Ag3PSe4 (P-43m, No. 215) / HSE / E_form -0.15 eV per atom
AlMoF6 (R32, No. 155) / r²SCAN+U+rVV10 / net magnetization 0.00 μB per atom
(11-20) LiGa7N7H surface (P3m1, No. 156) / r²SCAN / surface energy 1.70 J/m2
AgGaTe2 (silver gallium telluride) (I-42d, No. 122), temperature: 300 / r²SCAN+rVV10 / maximum directional lattice thermal conductivity at 300 K from the Boltzmann transport equation with r2SCAN 1.58 W/m·K / r2SCAN-BTE orientationally averaged lattice thermal conductivity at 300 K in the isotopically pure limit 1.57 W/m·K / four-phonon scattering rate of heat-carrying phonons normalized to their total rate at 300 K (Boltzmann equation, r2SCAN functional) 26.5 % / phonon mean free path at 50% cumulative lattice thermal conductivity at 300 K (BTE, r2SCAN) 42.5 nm / a-axis lattice thermal conductivity at 300 K (r2SCAN, phonon BTE) 1.58 W/m·K / lattice thermal conductivity along the b axis at 300 K (BTE, r2SCAN) 1.58 W/m·K; vs lab value: thermal conductivity 1 W/(m K) (chalcopyrite, 300 K)
ScSbO4 (Cmmm) / r²SCAN / B0 193 GPa
NpWO6 (Pc, No. 7) / r²SCAN+U / largest atomic magnetic moment 0.90 μ_B / saturation magnetization 0.00 T / ferromagnetic stabilization energy relative to the lowest competing magnetic order -8 meV per magnetic atom
LiVO3 (P21/c) / r²SCAN / B0 46 GPa
CdZnAl4O8 (F-43m, No. 216) / r²SCAN / E_form -2.79 eV per atom
Cu2AuPSe4 (I-42m, No. 121) / HSE / calculated smallest direct band-gap energy Eg,dir 0.74 eV
AcMg2In (Fm-3m) / GGA-PBEsol / modulus of rigidity 14 GPa / Young's modulus of elasticity 38 GPa
pyrochlore dysprosium pyrogermanate / HSE (remark: 4f levels left out) / calculated smallest direct band-gap energy Eg,dir 5.30 eV / calculated band gap in the presence of spin-orbit coupling 5.17 eV
Rb7Na3Er4(IO3)F21 (R3, No. 146) / G₀W₀@r²SCAN (remark: 4f levels left out) / calculated lowest direct QP bandgap (G0W0, before subtracting the exciton binding energy) 8.31 eV
CuAu2TaSe4 (P-42m, No. 111) / r²SCAN / theoretical density 7.59 g/cc / ΔE vs. competing phases 35 meV atom⁻¹ / cohesion energy 4.05 eV per atom
BiRhSe (P213) / HSE / calculated Eg 0.71 eV
BePO2N (Cm) / r²SCAN / mean atomic volume 10.1 Å³/atom
K3MoO4 (Pnma, No. 62) / r²SCAN+U / mean atomic volume 18.5 Å³/atom
HfNbO3N (P21, No. 4) / r²SCAN / E_form -2.84 eV per atom
LaCoS (F-43m) / r²SCAN, harmonic / frequency of the lowest-lying optic mode at the Brillouin-zone centre (r²SCAN, imaginary taken as negative) -107 cm-1 / frequency of the top phonon branch at Γ at the r2SCAN level, ignoring LO-TO splitting 233 cm-1 / lowest wavenumber of the cell-doubling phonons calculated with r2SCAN (negative if imaginary) -117 cm-1 / largest imaginary phonon frequency (r2SCAN, given as negative, 0 if none) -117 cm-1 / highest lattice vibrational frequency from the r2SCAN meta-GGA 254 cm-1
BiAsTe2S (R3m, No. 160) / HSE06 with spin-orbit coupling / Rashba character of the spin texture around the valence band maximum in HSE06 100 %
Be3SiAs2Se2 (P-4m2, No. 115) / r²SCAN / modulus of rigidity 60 GPa / Young's modulus of elasticity 145 GPa
AgMnSe2 (P3m1, No. 156) / r²SCAN / E_form -0.50 eV per atom
NaBi3S5 (C2/c, No. 15) / r²SCAN+rVV10 / frequency of the lowest-lying optical mode 38 cm-1 / maximum phonon frequency ω_max at Γ (with NAC) 273 cm-1
Sc8O7 (Fm-3m, No. 225) / anisotropic Eliashberg theory in PBEsol / anisotropic Eliashberg Tc 17.5 K
(100) Li6ScGaN4 surface (I213, No. 199) / r²SCAN (remark: perhaps lowered by a distortion) / surface energy 1.77 J/m2